DFT results

| crystal | space group | system | theory | remark | result |
|---|---|---|---|---|---|
| ZrNiAl-type LaPdSn | - | +1.5% uniaxial strain along [11-20] | r2SCAN | - | lowest optical-branch frequency at the BZ center (negative for an imaginary mode) 72.25 cm-1 |
| YIn<sub>2</sub>GaN<sub>4</sub> | Pmm2, #25 | - | PBEsol | - | lowest optical-branch frequency at the BZ center (negative for an imaginary mode) 91.24 cm-1 |
| Ni<sub>2</sub>Bi | Fd-3m, #227 | - | HSE06 | - | bulk modulus B 113 GPa |
| ordered Mg<sub>0.8</sub>Zn<sub>0.2</sub>Te | I-4m2, #119 | - | PBEsol | without LO-TO splitting | ω<sub>max</sub>(Γ) 289 cm-1 |
| BaPdH2 | R-3m | - | PET-OMat-S (machine-learned potential) | - | lowest optical-branch frequency at the BZ center (negative for an imaginary mode) 70.02 cm-1 |
| Bi<sub>2</sub>PS | R-3m, #166 | - | r2SCAN | - | average volume per atom 25.0 A^3/atom |
| SiGe7 | P-4m2 | -3% uniaxial strain along [110], other dimensions held | r2SCAN | without LO-TO splitting | ω<sub>max</sub>(Γ) 412 cm-1 |
| Al5P3Sb2 | R3m | - | PET-MAD-S 1.6 (machine-learned potential) | - | average volume per atom 23.9 A^3/atom |